Simulation summary

Within r²SCAN, orthorhombic MgWB4 (space group Cmmm) is found to have a width of the photon-energy range with indefinite permittivity of 0.00 eV, a chroma C* of 2, a L* of 73, an a* value of 0.00, a b* of -2 and a lowest of the three principal plasma energies of 1.67 eV.